Computed values

[r2SCAN+rVV10//rev-vdW-DF2] *SiN(CH₃)₂ → *N(CH₃)₂ + *Si over Mo(321) (remark: not checked against measurements): reaction energy relative to isolated adsorbed species, without coadsorbate interactions = -0.86 eV
[r2SCAN+rVV10//rev-vdW-DF2] decomposition of adsorbed CH₂CCHCCH to adsorbed CH₂CCHC and adsorbed CH on Al-terminated θ-CuAl₂(001) (remark: not checked against measurements; the surface itself rearranges): reaction energy relative to isolated adsorbed species, without coadsorbate interactions = -0.50 eV
[r2SCAN+rVV10] pristine Ru(0001), reaction [C5H5N]* + Ru(PhEt)(Et-chd) → [C5H5N]Ru(PhEt)* + Et-chd (Ru(PhEt)(Et-chd) = (1-ethyl-1,4-cyclohexadiene)(ethylbenzene)ruthenium) at a full inhibitor layer of pyridine (bound by pyridine → pyridine*; 2.5 per nm²), less one molecule per cell,, A = 1.57 nm² per cell (remark: not checked against measurements; a spectator ligand has slipped on or left its metal): ΔE_rxn (separated reactants → adsorbed products) = -1.51 eV
[r2SCAN+rVV10] organosilicate glass (SiCOH) with one methyl group to each Si (modelled as Si22C22O33H66), reaction Si-CH3 + HCl → Si-Cl + CH4 of one molecule with one Si-CH3 bond, at one 1.85 Å bond picked for a low transition state, with the attacked Si bonded to 2 O and 2 C, and the leaving C to 3 H and 1 Si at angles of 111°, 111° and 113° to the bond (remark: this method missed its lab check on reaction energies; the glass is a bond-switching model): reaction energy E_rxn (w.r.t. the isolated molecule and bare glass, by-product outgassed, negative if downhill) = -1.16 eV
[r2SCAN+rVV10//rev-vdW-DF2] the reaction acac* + CH3CH2OH* → Hacac* + CH3CH2O* on Rh(111), Hacac: acetylacetone (enol), acac: acetylacetonate (remark: not checked against measurements; the slab's lower magnetic state isn't used): reaction energy relative to isolated adsorbed species, without coadsorbate interactions = -0.17 eV
[rev-vdW-DF2//r2SCAN+rVV10] amorphous HfO2 with 6.7 OH per nm², reaction O-H* + Hf(NMe2)4 → O-Hf(NMe2)3* + HNMe2 (Hf(NMe2)4 = tetrakis(dimethylamido)hafnium) at a full inhibitor layer of (diethylamino)trimethylsilane (bound by SiMe3(NEt2) + H* → SiC3H9* + C4H11N; 2.5 per nm²), less one molecule per cell,, 1.19 nm² cell (remark: not checked against measurements; includes a rearrangement of the surface; one patch of a glass that a learned potential made): ΔEr for non-interacting reactants going to non-interacting products = -1.15 eV
[RPBE//rev-vdW-DF2] *CH₂C(OH)CHCO → *CH₂C(O)CHCO + *H over Ni(111) (remark: not checked against measurements): reaction energy relative to isolated adsorbed species, without coadsorbate interactions = -0.12 eV
[optB88-vdW//rev-vdW-DF2] elementary step Ti(NH₂)I₃* + H* → Ti(NH₂)I₂* + HI* on N/Ti-terminated TiN(100) (remark: this method puts whole depositions too far uphill): reaction energy relative to isolated adsorbed species, without coadsorbate interactions = 2.00 eV
[r2SCAN+rVV10//rev-vdW-DF2] dissociation step *OC(O)C(O)CC(O)O → *CC(O)C(O)O + *CO₂ on the (111) facet of Cu (remark: not checked against measurements): reaction energy relative to isolated adsorbed species, without coadsorbate interactions = 0.50 eV
[rev-vdW-DF2 on r2SCAN+rVV10 geometries] amorphous hydrogenated silicon carbide (a-SiC:H) containing 42 at.% hydrogen (Si₄₀C₄₄H₆₀ model), reaction Si-C + H2 → Si-H + H-C of one molecule with one Si-C bond, local environment of one bond selected as typical: 1.88 Å long, 1 H and 3 C on the attacked Si, 2 H and 2 Si on the outgoing C, whose other bonds lie at 108°, 111° and 112° to it (remark: the same calculation in r2SCAN+rVV10 missed its lab check on reaction energies; the glass is a bond-switching model): reaction energy ΔE referenced to the isolated molecule and the bare glass, negative if favorable = 0.27 eV
[rev-vdW-DF2//r2SCAN+rVV10] clean GaN(11-20), reaction Be (adatom) + Ga (top layer) → Be (top layer) + Ga (adatom) (an adatom's exchange into the top layer), 1.14 nm² cell (remark: not checked against measurements): ΔE_rxn = -2.03 eV
[r2SCAN+rVV10//rev-vdW-DF2] scission of chemisorbed SiClOH into adsorbed OH and adsorbed SiCl on CsCl-type RuSi(110) with Ru/Si termination (remark: not checked against measurements): reaction energy relative to isolated adsorbed species, without coadsorbate interactions = 0.85 eV
[RPBE//rev-vdW-DF2] the reaction SiF2CH3* → SiFCH3* + F* on Si-terminated NiSi2(111) (remark: not checked against measurements): reaction energy relative to isolated adsorbed species, without coadsorbate interactions = 0.33 eV
[r2SCAN+rVV10] methylated amorphous SiO2 (a model of SiOCH), with 2.8 Si-CH3 and 1.4 OH per nm², reaction O-H* + Mo(NMe2)4 → O-Mo(NMe2)3* + HNMe2 (Mo(NMe2)4 = tetrakis(dimethylamido)molybdenum), 1.45 nm² cell (remark: not checked against measurements; its electronic state is in doubt; one patch of a glass that a learned potential made; the slab may have a lower form): ΔE_rxn (separated reactants → adsorbed products) = -1.35 eV, energy cost of desorbing the volatile by-product = 0.63 eV
[r2SCAN+rVV10] hydroxyl-covered α-Al₂O₃(0001) surface bearing 15.3 bridging OH groups nm⁻², reaction O-AlMe2* + O3 → O-AlMe(CH2-OOOH)* (oxidant's insertion; following O-H* + AlMe3 → O-AlMe2* + CH4; the grafted Al is bonded to one O and one OH of the surface), A = 1.37 nm² per surface cell (remark: not checked against measurements; other bonds change too): reaction energy from separated reactants to product = -2.53 eV
[rev-vdW-DF2] SiH₃Cl(ads) → SiH₃(ads) + Cl(ads) on Si-terminated tetragonal WSi₂(112) (remark: not checked against measurements): reaction energy relative to isolated adsorbed species, without coadsorbate interactions = -1.28 eV